loss of one H atom from adsorbed (CH3)3CN to the W(110) surface, leaving CH3C(CH2)(CH3)N* and H*
functional: r2SCAN+rVV10//rev-vdW-DF2
remark: not checked against measurements
ΔE_rxn (species adsorbed separately): -0.48 eV

amorphous InGaZnO4 with 6.9 OH per nm², reaction O-H* + O-Sn(NMe2)3* → (O)2Sn(NMe2)2* + HNMe2 (later ligand exchange; following O-H* + Sn(NMe2)4 → O-Sn(NMe2)3* + HNMe2; the grafted Sn is bonded to two O of the surface), 1.16 nm² cell
functional: RPBE//r2SCAN+rVV10
remark: not checked against measurements; one patch of a glass that a learned potential made; other bonds change too
net reaction energy to the desorbed, separated products: 1.06 eV
ΔE_rxn (adsorbed products, before desorption): 0.39 eV
energy needed to release the adsorbed product into the gas phase: 0.68 eV

pristine Mo(110), reaction Ru(EtCp)2 → Ru(EtCp)* + EtCp* (Ru(EtCp)2 = bis(ethylcyclopentadienyl)ruthenium), 1.12 nm² cell
functional: RPBE//r2SCAN+rVV10
remark: not checked against measurements
E(adsorbed products) − E(separated reactants), with the surface annealed: -1.56 eV

reaction NH3* + O* → NH2* + OH* on Si-terminated NbSi2(10-12)
functional: RPBE//rev-vdW-DF2
remark: not checked against measurements; the surface itself rearranges
ΔE_rxn (species adsorbed separately): -0.17 eV

SiF2CH3* → CH3* + SiF2* on Si-terminated TaSi2(10-12)
functional: optB88-vdW//rev-vdW-DF2
remark: not checked against measurements
ΔE_rxn (species adsorbed separately): 0.24 eV

methylated amorphous SiO2 with 2.8 Si-CH3/nm² and 1.4 OH/nm² (model of SiOCH), reaction O-[C4H12NSi]* + Ru(EtCp)(dmpd) → O-Ru(EtCp)* + [C4H12NSi]dmpd (Ru(EtCp)(dmpd) = (2,4-dimethylpentadienyl)(ethylcyclopentadienyl)ruthenium) at a full inhibitor layer of bis(dimethylamino)dimethylsilane (bound by SiMe2(NMe2)2 + H* → SiC4H12N* + C2H7N; 0.7 per nm²), 1.45 nm² cell
functional: ωB97M-V//r2SCAN+rVV10
remark: not checked against measurements; one patch of a glass that a learned potential made; the slab may have a lower form
energy change of reaction from isolated reactants to adsorbed products: 0.87 eV
reaction energy between isolated reactants and isolated products: 2.84 eV

pristine Cu(111), reaction SiH2I2 → SiHI2* + H*, 0.88 nm² cell
functional: rev-vdW-DF2//r2SCAN+rVV10
remark: not checked against measurements
energy change of reaction from isolated reactants to adsorbed products: -1.21 eV

otherwise clean Si(001)-2×1, calculated in a cell of four dimers, reaction Cl* + H* → HCl(g) (recombinative desorption) at neighbouring atoms of two dimers in one row (Si-Cl and Si-H), 1.18 nm² cell
functional: HSE06-D3(BJ)//r2SCAN+rVV10
remark: not checked against measurements
net reaction energy to the desorbed, separated products: 2.67 eV

decomposition of adsorbed COH to adsorbed OH and adsorbed atomic carbon on Al-terminated Al3Ta(110)
functional: optB88-vdW//rev-vdW-DF2
remark: not checked against measurements
ΔE_rxn (species adsorbed separately): -1.38 eV

reaction Al(EtCp)* → Al* + (EtCp)* on Al/Co-terminated CoAl(110)
functional: r2SCAN+rVV10//rev-vdW-DF2
remark: this method puts whole depositions too far uphill; the slab's lower magnetic state isn't used
ΔE_rxn (species adsorbed separately): 0.45 eV

pristine Co(0001), reaction Ru(tmm)(CO)3 → Ru(tmm)(CO)2* + CO* (Ru(tmm)(CO)3 = tricarbonyl(trimethylenemethane)ruthenium) at a full inhibitor layer of 3-hexyne (bound by hexyne → C6H9* + ½ H2; 3.4 per nm²), 1.47 nm² cell
functional: optB88-vdW//r2SCAN+rVV10
remark: not checked against measurements
energy change of reaction from isolated reactants to adsorbed products: -0.43 eV

amorphous Al2O3 with 7.2 OH per nm², reaction [C5H7O2]* + WCl5 → Cl* + [C5H7O2]WCl4 at a full inhibitor layer of acetylacetone (enol) (bound by Hacac + OH* → C5H7O2* + H2O; 3.6 per nm²), 1.11 nm² cell
functional: HSE06-D3(BJ)//r2SCAN+rVV10
remark: not checked against measurements; one patch of a glass that a learned potential made; the slab has a lower form
reaction energy between isolated reactants and isolated products: -0.37 eV